Simulation summary

The Ru impurity on the (110) surface of W (wolfram) in Im-3m (non-reconstructed (5 4 -1) slab, steps ∥ [1-11], 11.6 Å terraces, 8.2 Å of step per Ru atom) was studied in r2SCAN+rVV10 on rescaled PBEsol geometries (remark: this method missed its lab check), where its binding energy to the step (from its best terrace site to its best step site, positive if it gathers at steps) equals 0.41 eV, its change in the step energy per length (on moving the Ru from the terrace to the step) equals -50 meV/Å, its log10 of the ratio of its best step site's occupancy to its best terrace site's (dilute Boltzmann estimate at 25 °C) equals 6.9, its log10 of the ratio of its best step site's occupancy to its best terrace site's (dilute Boltzmann estimate at 200 °C) equals 4.4 and its log10 of the ratio of its best step site's occupancy to its best terrace site's (dilute Boltzmann estimate at 400 °C) equals 3.1.